Computed values

According to DFT (PBEsol), NaMo2O4 (Fd-3m) (remark: not the ground state) has an enthalpy of formation of -1.6 eV atom⁻¹.
At the SevenNet-0 (machine-learned potential) level, AuAlH4 (Cmmm) (remark: doubtful: it includes the strain energy of another functional's geometry) shows an enthalpy of formation of 0.2 eV atom⁻¹.
At the SevenNet-l3i5+D3(BJ) (machine-learned potential) level, YInGa2O6 (P-3m1) shows an enthalpy of formation of -2.3 eV atom⁻¹.
According to PET-OMat-S (machine-learned potential), In2B2N3As (Pmm2) has an enthalpy of formation of 0.1 eV atom⁻¹.